Calculated properties

Y<sub>2</sub>NbIr<sub>4</sub>Si<sub>3</sub> (yttrium niobium iridium silicide) (#115), As at the Si position (AsSi) (5-fold site), substitution level 1/12 by r²SCAN => density of states within about 0.4 eV of the Fermi level 0.554 states/eV per atom
Bi<sub>2</sub>Ti<sub>2</sub>O<sub>7</sub> (bismuth titanium oxide) (#12), (110) face, 5.6 Å slab by r²SCAN+D3(BJ) => ionization energy 6.9 eV
Zr2VFe3 (R-3m), Na substituting for Zr, 1 in 8 by r²SCAN (remark: doubtful) => lattice constant a 5.104 Å, lattice constant c 12.26 Å, mean distance from the doped site to its 16 nearest neighbours 3.009 Å, change in volume per atom 0.039 %
Sr2CaI6, Te substituting for I (next to 2 Ca and 1 Sr) in a sheet, 1 in 18 by r²SCAN => electron affinity 5.2 eV
Y<sub>2</sub>AgSe (yttrium silver selenide) (#63), (001) face, 8.3 Å slab by HSE06 => work function 3.2 eV
Ra<sub>2</sub>SrPtO<sub>6</sub> (radium strontium platinum oxide) (#225), Cs at the Ra position (CsRa), substitution level 1/8 by optB86b-vdW => density of states within about 0.4 eV of the Fermi level 0.685 states/eV per atom
Ta<sub>2</sub>S (tantalum sulfide) (#129), 2D form, 1-layer by r²SCAN+D3(BJ) => density of states within about 0.2 eV of the Fermi level 0.667 states/eV per atom
intermetallic MgAu<sub>5</sub>Al (#123), In at the Au position (InAu) (12-fold site), substitution level 1/20 by GGA-PBEsol => substitution energy 0.2 eV
Ta6Ru7 (R-3m), neutral Ta vacancy (16-fold site), 52-atom cell by r²SCAN => mean outward shift of the defect site's first shell of neighbours -0.034 Å, largest shift of a host atom 0.197 Å
wurtzite-stannite Cu2ZnGeS4 (Pmn21), As substituting for S (site 1 of 3), 1 in 16 by LDA (remark: doubtful: it includes the strain energy of another functional's geometry) => substitution energy 1.7 eV
HgZnSe<sub>2</sub> (mercury zinc selenide) (#1), neutral Zn-on-Hg antisite defect (ZnHg) (site 1 of 2), 32 atoms per supercell by GW (G0W0@r²SCAN) => calculated widest gap near the Fermi level 0.773 eV, calculated gap between filled and empty levels 0.773 eV
Hg<sub>3</sub>Zn<sub>5</sub>S<sub>5</sub>Se<sub>3</sub> (#156), neutral vacancy on the Hg sublattice (VHg) (site 3 of 3), 48 atoms per supercell by GGA-PBEsol (remark: doubtful) => net spin moment of the cell 0.222 μB, largest spin moment on one atom 0.045 μB